DFT results

We ran MACE-MPA-0 (machine-learned potential) on Cd4ZnS3Se2 [R3m] and found that its ΔHf is -0.63 eV/atom.
When Sn on the As site (next to 6 Sc) in ThSc3As4 [Pm-3m] (6.25% Sn substitution) is calculated with r2SCAN meta-GGA, the D(E) averaged from about 0.4 eV below to about 0.4 eV above EF is 0.261 states/eV per atom.
When the (100) surface of FePtPd2Ni2 [C2] (8.7 Å film) is calculated with DFT (PBE) (remark: doubtful: it includes the strain energy of another functional's geometry), the surface energy per unit area is 1.64 J m-2.
We ran DFT (PBE) on Fe on the Al site in L12 tantalum trialuminide (substitution level 1/24) and found that its substitution energy E_sub is -0.79 eV.